Simulation summary

| Compound | Space group | Case | Method | Cleavage energy Ecl [J/m2] |
|---|---|---|---|---|
| MoW2NbS8 | No. 6 | nanosheet, number of layers: 2 | r2SCAN+D3(BJ) | 0.52 |